When lithium osmate (LiOsO3) (space group R-3c, no. 167) ((0001) in-plane biaxial strain of -3%) is calculated with LDA, the density of electronic states g(E) within roughly 0.2 eV on either side of the Fermi level is 0.562 states/eV per atom. When a free-standing 2D crystal of BiS3Sb (uniaxial strain of +0.75% in the sheet plane, transverse to the shortest primitive vector) is calculated with HSE06@PBE, the calculated Eg (direct) is 1.681 eV.